Na2NiCl5 (I4mm); MACE-MPA-0 (machine-learned potential) (remark: doubtful: it relaxed to a cell whose proportions differ from the given one's by over 8%); heat of formation: -1.20 eV/atom
CaPd2SiP (I4mm), -1% uniaxial strain along [100]; DFT-PBEsol; V/N: 16.5 Å3/atom